Simulation summary

GW (G0W0 from PBE) run on γ-CuI [F-43m] finished: computed E_g^dir = 1.688 eV; vs lab value: band gap 3.12 eV (γ, zincblende, direct)
LDA run on GaIn5S6, 2D form (remark: doubtful) finished: E_vac − E_CBM = 4.6 eV
GFN1-xTB (tight binding) run on Al2AsP [P3m1], -1.5% biaxial strain in the (10-10) plane finished: volume = 21 Å3/atom
PET-OMAD-S (machine-learned potential) run on zirconium ditelluride, 2D form, +1.5% biaxial strain in its plane finished: ΔE vs. the undeformed cell = 2.712 meV per atom, average in-plane stress (tensile positive) = 0.669 N/m
r2SCAN run on vanadium diboride [P6/mmm], on the lattice of TaB2 finished: near-Fermi-level density of states (DOS, window half-width ≈ 0.2 eV) = 0.553 states/eV per atom, mean Fermi velocity ⟨v_F⟩ = 3.873 10⁵ m/s, G_VRH = 147.8 GPa, aggregate Young's modulus Y (VRH) = 330.3 GPa, C11 = 460.6 GPa, C12 = 40.69 GPa; vs lab value: unstrained VB2 (P6/mmm): Young's modulus 510 GPa
r2SCAN run on MoSeTaTe3, 2D form finished: near-Fermi-level density of states (DOS, window half-width ≈ 0.2 eV) = 0.629 states/eV per atom
rev-vdW-DF2 run on CrMoS2Se2 [P3m1], +2.4% biaxial strain in the (0001) plane finished: ΔE vs. the undeformed cell = 13.02 meV per atom, average in-plane stress (tensile positive) = 4.777 GPa
LDA run on AgF3Rb [Pm-3m], +1% uniaxial strain along [111] finished: a = 4.259 Å, D_calc = 5.380 g/cm³, average nearest-neighbor distance ⟨d_NN⟩ = 2.303 Å, shortest center-to-vertex distance in the Rb coordination polyhedron = 2.998 Å, longest Rb–neighbour distance in the first coordination sphere = 3.026 Å, average Poisson strain = -0.412 %
TPSS run on tungsten triselenide [Pm-3m] finished: near-Fermi-level density of states (DOS, window half-width ≈ 0.2 eV) = 0.725 states/eV per atom
PET-OMat-S (machine-learned potential) run on NiPt [R-3m] finished: volume = 13 Å3/atom
PBEsol run on C2Co6GeSn [P4/mmm] finished: E_form = -0.1 eV/atom
SevenNet-0 (machine-learned potential) run on AlAs4B4N [R3m] finished: bulk modulus B_0 = 133 GPa